Within HISS, monoclinic Mg4Ag4Zn7Ga [C2/m] (near configuration) is found to have a density of states within about 0.4 eV of the Fermi level of 0.238 states/eV per atom. A neutral iridium antisite on the indium site in hexagonal IrZnIn2 [P6_3/mmc] (32 atoms per supercell) was studied in BEEF-vdW, where its density of states within about 0.4 eV of the Fermi level equals 0.336 states/eV per atom. Within PBEsol, a neutral Cr vacancy in CeCr4Mn3O12 [Im-3] (40-atom cell) (remark: not the ground state; doubtful: the average over energy may be far from the value at the Fermi level itself, and can even change the other way) is found to have a density of states within about 0.4 eV of the Fermi level of 0.473 states/eV per atom. A neutral vacant nickel site (site 1 of 5) in orthorhombic LaScNi10 [Pmmm] (24 atoms per supercell) was studied in PBEsol, where its density of states within about 0.4 eV of the Fermi level equals 1.244 states/eV per atom, its spin polarisation near the Fermi level equals -25.12 %, its net spin moment of the cell equals 4.81 μB and its largest spin moment on one atom equals 0.360 μB. Within r2SCAN+rVV10, Mn substituting for Ni in Ti2Ni2Zn3 [R-3m] (1 in 8) is found to have a density of states within about 0.4 eV of the Fermi level of 0.505 states/eV per atom. Within PBEsol+SOC, a tungsten-for-uranium substitution in cubic Ba2UCoO6 [Fm-3m] (substitution level 1/4) (remark: doubtful) is found to have a density of states within about 0.4 eV of the Fermi level of 0.459 states/eV per atom. Within BEEF-vdW, Zr4PtGa [I422] is found to have a density of states within about 0.4 eV of the Fermi level of 1.123 states/eV per atom. Within PBEsol, S substituting for O in Ba2LiOsO6 [Fm-3m] (4.17% S) is found to have a density of states within about 0.4 eV of the Fermi level of 0.489 states/eV per atom. Within r2SCAN, a calcium-for-cobalt substitution in C15 TiCo2 [Fd-3m] (substitution level 1/16) is found to have a density of states within about 0.4 eV of the Fermi level of 1.347 states/eV per atom. Within r2SCAN+SOC, a hafnium-for-niobium substitution (next to 2 C and 4 N) in tetragonal TiNb3C2N2 [I4/mmm] (substitution level 1/12) is found to have a density of states within about 0.4 eV of the Fermi level of 0.391 states/eV per atom. Within WC, Al substituting for B in Pd2B [Pnnm] (1 in 8) is found to have a density of states within about 0.4 eV of the Fermi level of 0.275 states/eV per atom. Within HSE06, a neutral antimony antisite on the platinum site (site 1 of 3) in orthorhombic Ba2Pt4Ga3Sb [C222] (30 atoms per supercell) is found to have a density of states within about 0.4 eV of the Fermi level of 0.326 states/eV per atom. FeNi3S4 [P-43m] was studied in MGGAC (remark: doubtful), where its density of states within about 0.4 eV of the Fermi level equals 0.567 states/eV per atom and its largest spin moment on one atom equals 2.716 μB. Within r2SCAN, a manganese-for-cobalt substitution in tetragonal Co2Al3 [I4/mmm] (substitution level 1/10) is found to have a density of states within about 0.4 eV of the Fermi level of 0.247 states/eV per atom, a spin polarisation near the Fermi level of 35.51 %, a net spin moment of the cell of 9.415 μB and a largest spin moment on one atom of 3.252 μB. A neutral vacant copper site (site 2 of 3) in orthorhombic Pt6AuCu5 [Immm] (36 atoms per supercell) was studied in r2SCAN, where its density of states within about 0.4 eV of the Fermi level equals 0.990 states/eV per atom. Within HSE06, a neutral yttrium interstitial in monoclinic Y2Cu2Ga [C2/m] (35 atoms per supercell) is found to have a density of states within about 0.4 eV of the Fermi level of 0.577 states/eV per atom. Hf4BiAsP2 [P-6m2] was studied in rMS-RPBEl, where its density of states within about 0.4 eV of the Fermi level equals 0.270 states/eV per atom. Within PBEsol, a neutral Pd-on-Al antisite in Pd9Al2Bi [P4/mmm] (48-atom cell) is found to have a density of states within about 0.4 eV of the Fermi level of 0.691 states/eV per atom. Within PBEsol, an arsenic-for-tin substitution in trigonal IrSn [P-3m1] (substitution level 1/18) is found to have a density of states within about 0.4 eV of the Fermi level of 0.411 states/eV per atom. Within vdW-DF2, tetragonal SrCuGa6 [P4/mmm] is found to have a density of states within about 0.4 eV of the Fermi level of 0.267 states/eV per atom. Within r2SCAN+SOC, a sulfur-for-phosphorus substitution in orthorhombic HfFeP [Pnma] (substitution level 1/8) is found to have a density of states within about 0.4 eV of the Fermi level of 0.608 states/eV per atom. Within PBEsol, tetragonal CrPt2Pd [P4/mmm] is found to have a density of states within about 0.4 eV of the Fermi level of 1.132 states/eV per atom, a spin polarisation near the Fermi level of 56.91 % and a largest spin moment on one atom of 2.661 μB. Within r2SCAN-L, trigonal Sc3CoGa3Ge2 [P31m] is found to have a density of states within about 0.4 eV of the Fermi level of 0.363 states/eV per atom. A neutral vacant tantalum site (site 3 of 3) in orthorhombic Ta3W2N5 [Amm2] (50 atoms per supercell) was studied in HISS, where its density of states within about 0.4 eV of the Fermi level equals 0.215 states/eV per atom. Within HSE06, a zinc-for-silver substitution in cubic PtAg3 [Pm-3m] (substitution level 1/24) is found to have a density of states within about 0.4 eV of the Fermi level of 0.206 states/eV per atom. A neutral vacant indium site in tetragonal Rh2ZnIn2 [P4/mbm] (30 atoms per supercell) was studied in r2SCAN+rVV10+SOC, where its density of states within about 0.4 eV of the Fermi level equals 0.332 states/eV per atom. Within MS-PBEl, a neutral vacant copper site in hexagonal Ni2Cu3Al3 [P-62m] (24 atoms per supercell) is found to have a density of states within about 0.4 eV of the Fermi level of 0.333 states/eV per atom. A neutral Ga vacancy in BaZn3Ga [I4mm] (25-atom cell) was studied in PBEsol, where its density of states within about 0.4 eV of the Fermi level equals 0.509 states/eV per atom. Within PBEsol, a silicon-for-aluminum substitution (10-fold site) in tetragonal NiAl5 [I4/mcm] (substitution level 1/40) is found to have a density of states within about 0.4 eV of the Fermi level of 0.295 states/eV per atom. Within r2SCAN, a neutral vacant indium site in hexagonal Sc4InBiN2 [P-6m2] (32 atoms per supercell) is found to have a density of states within about 0.4 eV of the Fermi level of 0.507 states/eV per atom. Within HSE12s, C substituting for N (site 7 of 8) in Zn3Al2Si3N8 [Pm] (12.5% C) is found to have a density of states within about 0.4 eV of the Fermi level of 0.101 states/eV per atom. Within r2SCAN+D3(BJ), a neutral vacant selenium site (site 2 of 4) in orthorhombic TaNb2WSe8 [Imm2] (24 atoms per supercell) (remark: doubtful: the cell's symmetry or starting geometry may have kept it from a lower structure) is found to have a density of states within about 0.4 eV of the Fermi level of 0.400 states/eV per atom.